DFT results

We ran rev-vdW-DF2 on rhombohedral ReSSe (R3m, No. 160) (remark: doubtful) and found that its unit-cell parameter c is 19.52 Å.
When orthorhombic InLi7O4 (Pmmm, No. 47) is calculated with GGA-PBEsol (remark: doubtful), the unit-cell parameter c is 7.060 Å.